First-principles data

| Crystal | Symmetry | Case | Theory | Result |
|---|---|---|---|---|
| triclinic AlPS$_2$TeSe | No. 1 | - | PBEsol | lowest optical phonon at the zone centre (negative if imaginary) 61.80 cm⁻¹; mean electronic relative permittivity 7.558; long-wavelength refractive index (mean over directions) 2.749 |
| orthorhombic MgGe$_2$S$_2$Se | No. 71 | - | HSE06 | calculated band gap 1.1 eV |
| rhombohedral Sb$_4$Se$_3$ | No. 166 | uniaxially strained by -2% along [1$\bar{1}$00] | MACE-MPA-0+D3(BJ) (machine-learned potential) | lowest optical phonon at the zone centre (negative if imaginary) 41.09 cm⁻¹ |
| rhombohedral ordered CdS$_{0.5}$Se$_{0.5}$ | No. 160 | - | HSE06 | calculated band gap 1.7 eV |